First-principles data

Calculations on a free-standing 2D crystal of TiSSe (180°-twisted bilayer, S-on-Se stacking) with PBE+D3(BJ) yield an electronic density of states near the Fermi level (within about 0.2 eV) of 0.237 states/eV per atom and an interlayer binding energy of the bilayer of 0.353 J/m². With SevenNet-0 (machine-learned potential), we obtain for Mn2NiCuBiSb in P-4m2 (SL with (m, n) = (2, 2)) a B0 of 89 GPa.